SevenNet-l3i5 (machine-learned potential) gives Ba2ScS4 (I4/mmm) (remark: without LO-TO splitting) a highest zone-center phonon of 338 cm⁻¹.